TaFeCo4 [F-43m], Nb substituting for Ta, 1 in 4; PBEsol; ΔE$_{sub}$: 0.17 eV
monoclinic NbWMoSe$_6$ [Cm], arsenic on the selenium site (site 3 of 6), substitution level 1/18; PET-OMat-S (machine-learned potential) (remark: doubtful: it includes the strain energy of another functional's geometry); ΔE$_{sub}$: 1.48 eV
cubic sodium tetraselenophosphate, tellurium on the selenium site, substitution level 1/16; HSE06; ΔE$_{sub}$: 0.58 eV
tetragonal Mg$_2$TiPd$_9$ [P4/mmm], scandium on the titanium site, substitution level 1/4; SevenNet-0 (machine-learned potential); ΔE$_{sub}$: -0.62 eV
chalcopyrite CdGeP2 [I-42d], F substituting for P, 1 in 16; HSE06 (remark: doubtful: it includes the strain energy of another functional's geometry); ΔE$_{sub}$: -1.05 eV
orthorhombic chromium antimony trisulfide [Pnma], bromine on the sulfur site (next to 2 Cr and 1 Sb), substitution level 1/24; PBEsol; ΔE$_{sub}$: 0.29 eV
tetragonal MgCdS$_2$ [P-4m2], gold on the magnesium site, substitution level 1/8; MACE-MPA-0 (machine-learned potential); ΔE$_{sub}$: 3.45 eV
double perovskite MgLa$_2$HfO$_6$, sulfur on the oxygen site (site 1 of 3), substitution level 1/24; PBEsol (remark: doubtful: two programs disagree under PBEsol); ΔE$_{sub}$: 3.93 eV
Ni3In [Pm-3m], Pt substituting for Ni, 1 in 24; PBEsol; ΔE$_{sub}$: -0.47 eV
FeSi2 [Cmce], Ni substituting for Si (site 2 of 2), 1 in 16; vdW-DF2 (remark: doubtful: it includes the strain energy of another functional's geometry); ΔE$_{sub}$: 0.99 eV
Sr2MnGe2OS6 [P-421m], Cl substituting for O, 1 in 4; r2SCAN (remark: not the ground state); ΔE$_{sub}$: 3.62 eV
hexagonal Sc$_2$TeSe [P6$_3$/mmc], sulfur on the tellurium site, substitution level 1/8; r2SCAN; ΔE$_{sub}$: -0.95 eV